{"formula": "Hf₆Zr₂C₃N₅", "sg": "Cm", "case": "neutral N monovacancy (site 1 of 5), 48-atom cell, from the pure elements", "xc": "DFT (PBEsol)", "E_f [eV]": 3.43}
{"formula": "SrPd4Bi2", "sg": "P42/mnm", "case": "(100) surface, 12.3 Å film", "xc": "HSE06 hybrid DFT", "WF [eV]": 3.40}
{"formula": "Sc₄GeS₃", "sg": "I4/mmm", "xc": "r2SCAN meta-GGA", "lattice parameter a [Å]": 5.291, "length of lattice vector c [Å]": 10.60, "mass per unit volume [g/cm3]": 3.903, "mean distance to the closest neighbouring atom [Å]": 2.641, "minimum interatomic distance [Å]": 2.634}
{"formula": "TiIrCuAl", "sg": "F-43m", "xc": "HSE06 hybrid DFT", "calculated bandgap energy [eV]": 0.00}
{"formula": "Sc₃SiTe₂", "sg": "C2/m", "case": "(010) facet, 12.0 Å film", "xc": "HSE06 hybrid DFT", "electronic DOS in a window of about ±0.2 eV centered on the Fermi energy [states/eV per atom]": 0.476}
{"formula": "SnCd2HgS4", "sg": "I-4", "xc": "r2SCAN meta-GGA", "hole eff. mass (directional harmonic avg.) [m0]": 0.906}
{"formula": "hexagonal WSi₂", "measured": "WSi2 (hexagonal, P6222): band gap = 0.4 eV (film, thermal gap from intrinsic region above 800 K, metastable phase, sheet resistivity vs temperature)", "xc": "HSE06 hybrid DFT", "calculated largest energy gap near the Fermi level [eV]": 0.469, "calculated energy gap between occupied and unoccupied states [eV]": 0.469}
{"formula": "SrMg₄Zn", "sg": "Pmma", "case": "Cd replacing Mg (next to 6 Mg, 4 Sr and 2 Zn), 1 in 16", "xc": "HSE06 hybrid DFT", "substitutional energy [eV]": -0.30}
{"formula": "TaV4Ga3", "sg": "Immm", "case": "(010) surface, 10.3 Å film", "xc": "HISS", "calculated bandgap energy [eV]": 0.00}
{"formula": "La8As5P", "sg": "I-4", "case": "neutral As vacancy (site 2 of 2), 28-atom cell", "xc": "optB88-vdW", "electronic DOS in a window of about ±0.4 eV centered on the Fermi energy [states/eV per atom]": 0.881}
{"formula": "In3As2Sb", "sg": "Cmc21", "case": "(110) surface, 4.3 Å film", "xc": "HSE06 hybrid DFT", "remark": "doubtful: it includes the strain energy of another functional's geometry", "surface energy per unit area [J m⁻²]": 0.36}
{"formula": "NiAu2In", "sg": "P4/mmm", "case": "Pt substituting for Au, 1 in 16", "xc": "DFT (PBEsol)", "substitutional energy [eV]": -0.51}
{"formula": "Ga₆N₂P₃As", "sg": "P3m1", "case": "neutral N monovacancy (site 1 of 2), 36-atom cell, from the pure elements", "xc": "SevenNet-l3i5 (machine-learned potential)", "E_f [eV]": 0.81}
{"formula": "In₅AlAs₅Sb", "sg": "P3m1", "case": "neutral As monovacancy (site 5 of 5), 36-atom cell, from the pure elements", "xc": "OFR2", "remark": "doubtful: it includes the strain energy of another functional's geometry", "E_f [eV]": 2.91}
{"formula": "MgPbSnSe₃", "sg": "P3m1", "case": "(11-20) facet, 4.1 Å film", "xc": "TASK", "ionization energy [eV]": 5.24}
{"formula": "Sc₂S₃", "sg": "Fddd", "case": "Nb replacing Sc (site 1 of 2), 1 in 16", "measured": "undoped Sc2S3 (Fddd): band gap = 2.8 eV", "xc": "r2SCAN meta-GGA", "calculated largest energy gap near the Fermi level [eV]": 0.776, "calculated energy gap between occupied and unoccupied states [eV]": 0.053}
{"formula": "SrCu₂As₂", "case": "thin film exposing the (100) face, about 11 Å thick (on the ordered crystal's own axes)", "xc": "HISS", "WF [eV]": 4.14}
{"formula": "ordered Rb₀.₅K₀.₅Cl₂", "sg": "P-1", "xc": "r2SCAN meta-GGA", "remark": "doubtful: it includes the strain energy of another functional's geometry", "E_form [eV per atom]": -1.53}
{"formula": "FePdNi", "sg": "I4mm", "xc": "DFT-LDA", "magnetization M [μ_B/atom]": 1.22}
{"formula": "Co3N", "sg": "P6322", "case": "P substituting for N, 1 in 6", "xc": "DFT (PBEsol)", "substitutional energy [eV]": 0.50}
{"formula": "BaPtIn3", "sg": "I4mm", "case": "(100) surface, 7.1 Å film", "xc": "DFT (PBEsol)", "WF [eV]": 3.63}
{"formula": "ScNbGe", "sg": "P4/nmm", "xc": "SCAN+rVV10", "electronic DOS in a window of about ±0.2 eV centered on the Fermi energy [states/eV per atom]": 0.950}
{"formula": "MnSe", "sg": "Amm2", "xc": "r2SCAN+rVV10", "max. atomic spin moment ms [μB]": 4.327}
{"formula": "LaPdGe₂", "sg": "Cmcm", "case": "(001) facet, 4.4 Å film", "xc": "HSE06 hybrid DFT", "calculated bandgap energy [eV]": 0.00}